Calculated properties

1. TlI-type SnS, scheme: MBD-FI, parts: layers: HSE06+MBD-FI (on r2SCAN+rVV10's structures) exfoliation energy at the HSE06+MBD-FI level 32.5 meV Å⁻²
2. orthorhombic CrOF (Pmmn, no. 59), scheme: MBD-FI, parts: layers: HSE06+MBD-FI (on r2SCAN+U+rVV10's structures) exfoliation energy at the HSE06+MBD-FI level 21.76 meV Å⁻²
3. monoclinic HfSe$_3$ (P2$_1$/m, no. 11), scheme: MBD-FI, parts: layers: HSE06+MBD-FI (on r2SCAN+D4's structures) exfoliation energy at the HSE06+MBD-FI level 17.0 meV Å⁻²
4. monoclinic SbSe$_2$ (C2/m, no. 12), scheme: MBD-FI, parts: layers: HSE06+MBD-FI (on r2SCAN+D4's structures) exfoliation energy at the HSE06+MBD-FI level 16.3 meV Å⁻²
5. Sb2TeS5 (Cmcm), scheme: MBD-FI, parts: layers: HSE06+MBD-FI (on r2SCAN+rVV10's structures, with its gain from restacking) exfoliation energy at the HSE06+MBD-FI level 20.6 meV Å⁻²
6. orthorhombic ZrGeTe$_4$ (Cmc2$_1$, no. 36), scheme: MBD-FI, parts: layers: HSE06+MBD-FI (on r2SCAN+rVV10's structures) exfoliation energy at the HSE06+MBD-FI level 22.0 meV Å⁻²
7. monoclinic ZrTiSe$_4$ (P2/m, no. 10), scheme: MBD-FI, parts: layers: HSE06+MBD-FI exfoliation energy at the HSE06+MBD-FI level 19.0 meV Å⁻²
8. β-TeO$_2$ (Pbca, no. 61), scheme: MBD-FI, parts: layers: HSE06+MBD-FI (on r2SCAN+D4's structures) exfoliation energy at the HSE06+MBD-FI level 19.4 meV Å⁻²
9. orthorhombic MoO$_3$, scheme: MBD-FI, parts: layers: HSE06+MBD-FI (on r2SCAN+D4's structures) exfoliation energy at the HSE06+MBD-FI level 17.78 meV Å⁻²
10. orthorhombic PbS (Cmcm, no. 63), scheme: MBD-FI, parts: layers: HSE06+MBD-FI (on r2SCAN+rVV10's structures) exfoliation energy at the HSE06+MBD-FI level 22.0 meV Å⁻²